Compound  Space group  Functional  Volume [Å³ per atom]
PtIrGe$_2$  Pmc2$_1$  TPSS  16